Calculated properties

r2SCAN run on cubic AuPb3 intermetallic (No. 221) finished: bulk modulus = 56 GPa
derived from Eliashberg theory (on r²SCAN's linear response, with PBEsol's spin-orbit correction) run on HfZrMo4 (F-43m) finished: depairing current density without defects = 0.00 MA/cm²
r2SCAN run on Tc12Fe17 (I-43m) finished: magnetic moment = 1.19 μB per atom
DD-RSH-CAM with spin-orbit coupling run on monoclinic Sr2GeO4 (No. 14) finished: theoretical excess of the least direct gap over the band gap by DD-RSH-CAM = 0.00 eV
r2SCAN run on Mn3Pd5 (P4/mmm) finished: largest atomic moment = 4.14 μB, magnetisation = 0.42 T, size of the spin polarisation at Fermi level = 12 %, lead of parallel spins over the best other order = -115 meV per magnetic atom; vs observed: Mn3Pd5 (orthorhombic, Cmmm): ordered moment = 3.4 μB (powder, for Mn, other of two inequivalent Mn sites, neutron diffraction)
r²SCAN, with independent particles run on orthorhombic Ti3ZnO (titanium zinc oxide) (No. 63) finished: film's extinction coefficient k at 365 nm = 2.59, film's refractive index n at 365 nm = 2.16
r2SCAN run on orthorhombic HoNi2B (holmium nickel boride) (No. 62) finished: phonon-limited resistivity at 300 K = 106.7 μΩ cm
r2SCAN run on orthorhombic HfCrAl intermetallic (No. 38) finished: formation energy = -0.25 eV per atom
r²SCANh run on rhombohedral Pb4SnTe5 (lead tin telluride) (No. 166) finished: formation energy = -0.47 eV per atom
r²SCAN+rVV10 run on monoclinic ZnGa2TeSe3 (No. 10) finished: shear modulus = 18 GPa, Young's modulus = 46 GPa
r2SCAN run on monoclinic Ba2NdAlO5 (barium neodymium aluminum oxide) (No. 4) finished: electronic permittivity by r2SCAN = 3.74
an independent-particle absorption spectrum (r²SCAN+D4, shifted to HSE06's gap) run on Sb2Te3 (C2/m) finished: theoretical height of the onset of absorption above the band gap = 0.15 eV, birefringence at 589 nm = 2.934, refractive index at 589 nm = 5.45; vs observed: Sb2Te3 (trigonal, R-3m): refractive index = 9
r2SCAN run on cubic Laves phase CaPd2, (210) facet finished: surface energy = 1.31 J/m²
r2SCAN run on spinel Mg2GeO4, (310) facet finished: surface energy = 2.00 J/m²
Boltzmann equation in r²SCAN run on rhombohedral Ba3ZnO4 (barium zinc oxide) (No. 167) finished: share of the lattice thermal conductivity that is tunnelling between modes at 300 K by the Boltzmann equation in r2SCAN = 22.30 %, ratio of the best direction's lattice thermal conductivity to the worst's at 300 K by the Boltzmann equation in r2SCAN = 1.01, lattice thermal conductivity in r2SCAN at 300 K in the worst direction = 1.89 W/(m K), mean width of the phonons, as a share of their frequency, at 300 K by the Boltzmann equation in r2SCAN = 4.83 %, mean lattice thermal conductivity at 300 K by the Boltzmann equation in r2SCAN = 1.90 W/(m K)
r2SCAN run on monoclinic ScZr4Te8 (scandium zirconium telluride) (No. 12) finished: density = 6.11 g/cm³, energy above competing phases = -2 meV/atom, cohesive energy = 4.61 eV/atom, states at Fermi level = 0.44 per eV per atom